Simulation summary

GaCl₂I (C2/m) was studied in DFT-LDA (remark: doubtful: it relaxed to a cell whose proportions differ from the given one's by over 8%; without LO-TO splitting), where its highest-frequency Γ mode without LO–TO splitting equals 412 cm^-1.
MgSrSb (I4/mmm) (at p = 4 GPa) was studied in SevenNet-0+D3(BJ) (machine-learned potential) (remark: without LO-TO splitting), where its highest-frequency Γ mode without LO–TO splitting equals 209 cm^-1.
Al₃Pt₄Ti (I4/mmm) (lattice fixed to that of TiRu₄Al₃) was studied in HSE06 hybrid DFT (remark: without LO-TO splitting), where its highest-frequency Γ mode without LO–TO splitting equals 391 cm^-1.
Within GGA-PBEsol, AlIn₂Y₂N₅ (R-3m) (shear strain of +3% between the [0001] and [11-20] directions) (remark: without LO-TO splitting) is found to have a highest-frequency Γ mode without LO–TO splitting of 624 cm^-1.
Within r2SCAN meta-GGA, Ge₃Si₅ (R3m) (remark: without LO-TO splitting) is found to have a highest-frequency Γ mode without LO–TO splitting of 491 cm^-1.
Within r2SCAN meta-GGA, Sc₂PBi (P6₃/mmc) (at p = 2 GPa) (remark: without LO-TO splitting) is found to have a highest-frequency Γ mode without LO–TO splitting of 312 cm^-1.
Within r2SCAN meta-GGA, Ti₂CSi MAX phase ((0001) biaxial strain, ε = +1.5%) (remark: without LO-TO splitting) is found to have a highest-frequency Γ mode without LO–TO splitting of 611 cm^-1.
Within GGA-PBEsol, V₈N (Fm-3m) (remark: without LO-TO splitting) is found to have a highest-frequency Γ mode without LO–TO splitting of 668 cm^-1.
Al2NP (R3m) (at 7.5 GPa) was studied in GGA-PBEsol (remark: without LO-TO splitting), where its highest-frequency Γ mode without LO–TO splitting equals 679 cm^-1.
Within GGA-PBEsol, TiHfOS (P6₃mc) (remark: without LO-TO splitting) is found to have a highest-frequency Γ mode without LO–TO splitting of 414 cm^-1.
TiFe₄Si₃ (P4/mmm) was studied in HSE06 hybrid DFT (remark: without LO-TO splitting), where its highest-frequency Γ mode without LO–TO splitting equals 517 cm^-1.
Nb5Cr (Cmmm) (-3.6% biaxial strain in the (010) plane, other dimensions held) was studied in r2SCAN meta-GGA (remark: without LO-TO splitting), where its highest-frequency Γ mode without LO–TO splitting equals 273 cm^-1.
Within GGA-PBEsol, ZrTi₂C (C2/m) (remark: without LO-TO splitting) is found to have a highest-frequency Γ mode without LO–TO splitting of 658 cm^-1.
Within GGA-PBEsol, PtMgAs (F-43m) (remark: without LO-TO splitting) is found to have a highest-frequency Γ mode without LO–TO splitting of 265 cm^-1.
Within r2SCAN meta-GGA, CdGeAsSb (Cc) (remark: without LO-TO splitting) is found to have a highest-frequency Γ mode without LO–TO splitting of 251 cm^-1.
Within rVV10, Au2N2C2SO (Pm) (+3% biaxial strain in the (001) plane) (remark: without LO-TO splitting) is found to have a highest-frequency Γ mode without LO–TO splitting of 2156 cm^-1.